Simulation summary

a Ga dangling bond (backed by three N) near the interface of SiO2 on the polar faces of GaN, 0.7 Å into the GaN from interface 1, the Ga face, (0001), of GaN against SiO2, total charge 0, reaction: Ga• + HF → Ga-F + H by LC-ωPBE (remark: one path at one site in one model; an end point may not be fully relaxed; may include a change elsewhere in the stack; not checked against measurements) => reaction energy at infinite separation of reactants and products 0.42 eV
monoclinic HfO2, Sn–Sn complex (Sn_Hf–Sn_Hf), charge -1, spin 1/2, about C1 symmetry, nucleus: O with 2 Sn at 2.05 to 2.43 Å and 2 Hf at 2.16 to 2.22 Å, 2.43 Å from the atom with the most spin by HSE06 hybrid DFT (remark: this charge is never the stable one) => N_p↑ − N_p↓ in the atom's PAW sphere 0.024 electrons
3C-SiC (space group F-43m) doped with 1.5×10²¹ cm⁻³ Zn occupying 3.12% of the C sites, non-SOC calculation, ordered array of neutral impurities, host at its undoped r2SCAN lattice constants by LAK on r2SCAN geometries (remark: not checked against measurements; one dopant per cell can't show mixed charge states) => number of free carriers per dopant atom in the host bands 0.00
an extra Ru atom in amorphous AlN, charge +2, mean over cells' lowest sites by r2SCAN meta-GGA (remark: a learned potential made the glass) => Bader charge of Ru 0.38 e
C11b MoSi2 (103)[010] symmetric tilt grain boundary containing interstitial B, one impurity atom per 0.99 nm² by r2SCAN meta-GGA (remark: not checked against measurements) => segregation energy at the most stable site, relative to an interstitial site in bulk MoSi2 (negative = favourable) -0.52 eV
monoclinic Ga2O3, vacancy–Ca complex (V_O–Ca_Ga), charge +2, spin 1/2, on the Ga site with 4 O at a mean 1.84 Å and the O site with 3 Ga at a mean 1.91 Å, about C1 symmetry, nucleus: O with 2 Ga at 1.90 to 2.06 Å and 1 Ca at 2.34 Å, with the most spin by r2SCAN on HSE06 geometries => eQV_zz/h at the ¹⁷O nucleus -10.6 MHz, site spin magnetisation (Voronoi-cell integration) 0.737 electrons
Ga on As's site near the interface of Al2O3 on In0.5Ga0.5As(110), 9.1 Å into the In0.5Ga0.5As from interface 2, the lower (110) face of In0.5Ga0.5As against Al2O3, at a site bonded to 2 Ga + 2 In by HSE06 hybrid DFT (remark: one site in one model) => net spin polarization N↑ − N↓ in charge state +2 0.00 Bohr magnetons, Ga–Ga bond length, the shortest bond of the Ga atom, in charge state +2 2.452 angstrom, IAO charge of the Ga atom, charge state +2 0.10 e
quartz-type GeO2, Si–F complex (Si_Ge–F_O), 0 charge state, S = 1/2, symmetry close to C1 by HSE06 hybrid DFT (remark: this charge is never the stable one) => total fluorine spin population 0.09 electrons, total germanium spin population 0.52 electrons, total oxygen spin population 0.39 electrons, total silicon spin population 0.00 electrons
diamond-cubic Ge (Fd-3m), Sb on Ge's site next to a vacancy of Ge, in its lowest form at each charge by r2SCAN meta-GGA => lowest eigenvalue of the elastic dipole tensor in charge state -2, with the Fermi level at the VBM (positive for lattice expansion) -8.8 eV, intermediate principal value of the force dipole tensor (elastic dipole, positive for dilation of the crystal) in the -2 charge state, E_F at the valence band top -2.2 eV, maximum eigenvalue of the elastic dipole tensor P_ij for q = -2 and E_F = E_VBM (positive = expansive) -0.7 eV
amorphous In-Ga-O with In:Ga = 1:2, In atom (bonded to 5 O at 2.02 to 2.28 Å), undefected host, quenched structure no. 6 by LAK on r2SCAN geometries (remark: such values missed their lab check, which had only other elements; a learned potential made the glass) => QCC C_Q for In-115 340 MHz
amorphous In-Ga-Zn-O (In:Ga:Zn = 3:1:1), O atom (bonded to 3 In and 1 Zn; 3.24 Å from the defect) at an O vacancy with one H 3.9 Å away (charge +1; as H on metal; the missing O was bonded to 1 In and 3 Zn; the metals nearest to the vacant site are Zn at 2.0 Å, Zn at 2.1 Å, Zn at 2.4 Å, In at 2.5 Å and In at 3.0 Å) by LAK on r2SCAN geometries (remark: such values missed their lab check; a learned potential made the glass) => ¹⁷O QCC (C_Q) -1.95 MHz
gaseous HfOI, name: iodooxohafnium by G0W0@ωB97X-D3(BJ)//ωB97X-D3(BJ) (remark: not checked against measurements) => negative of the energy of occupied level 7 relative to vacuum, counted from the highest, degenerate levels grouped 11.8 eV, negative of the energy of occupied level 8 relative to vacuum, counted from the highest, degenerate levels grouped 20.8 eV, negative of the energy of occupied level 9 relative to vacuum, counted from the highest, degenerate levels grouped 26.5 eV